DFT results

- Ca2AlO4 (I4/mmm): r2SCAN elastic constant (C11) 234 GPa, elastic constant (C12) 79.6 GPa, elastic constant (C13) 98.7 GPa, elastic constant (C33) 279 GPa, elastic constant (C44) 51.8 GPa, elastic constant (C66) 84.9 GPa
- SrMg3SnN4 (Cm): r2SCAN elastic constant (C44) 53.0 GPa, elastic constant (C55) 78.3 GPa, elastic constant (C66) 48.8 GPa, elastic constant (C15) 16.8 GPa, elastic constant (C25) -2.5 GPa, elastic constant (C35) 2.2 GPa
- In2SiSeS2 (P-1): r2SCAN+rVV10 elastic constant (C24) -1.9 GPa, elastic constant (C25) 0.6 GPa, elastic constant (C26) -4.4 GPa, elastic constant (C34) 2.7 GPa, elastic constant (C35) 6.0 GPa, elastic constant (C36) 1.2 GPa
- YGa5Al (P4/mmm): r2SCAN elastic constant (C11) 102 GPa, elastic constant (C12) 37.3 GPa, elastic constant (C13) 57.6 GPa, elastic constant (C33) 106 GPa, elastic constant (C44) 34.6 GPa, elastic constant (C66) 14.8 GPa
- CuAsO4 (C2/m): r2SCAN+rVV10 elastic constant (C44) 105 GPa, elastic constant (C55) 51.8 GPa, elastic constant (C66) 62.8 GPa, elastic constant (C15) -38.0 GPa, elastic constant (C25) -33.1 GPa, elastic constant (C35) -32.8 GPa
- AlPO4 (P21): r2SCAN elastic constant (C44) 24.6 GPa, elastic constant (C55) 12.4 GPa, elastic constant (C66) 18.9 GPa, elastic constant (C15) -1.6 GPa, elastic constant (C25) 3.2 GPa, elastic constant (C35) 1.5 GPa
- Na2CuAs (Cmcm): r2SCAN elastic constant (C44) 39.3 GPa, elastic constant (C55) 15.9 GPa, elastic constant (C66) 9.9 GPa
- LaY3Mo4O14 (P-1): r2SCAN+U elastic constant (C24) -2.9 GPa, elastic constant (C25) -0.4 GPa, elastic constant (C26) 0.8 GPa, elastic constant (C34) 4.9 GPa, elastic constant (C35) 4.4 GPa, elastic constant (C36) 3.0 GPa
- SrPd4Pt (Cmmm): r2SCAN elastic constant (C44) 63.7 GPa, elastic constant (C55) 52.1 GPa, elastic constant (C66) 52.8 GPa
- LaNiC2 (Cc): r2SCAN elastic constant (C46) 2.6 GPa
- Ca2RhCu2 (Immm): r2SCAN elastic constant (C44) 22.0 GPa, elastic constant (C55) 12.5 GPa, elastic constant (C66) 52.3 GPa
- WPdPt2 (P4/mmm): r2SCAN elastic constant (C11) 407 GPa, elastic constant (C12) 141 GPa, elastic constant (C13) 202 GPa, elastic constant (C33) 354 GPa, elastic constant (C44) 110 GPa, elastic constant (C66) 71.1 GPa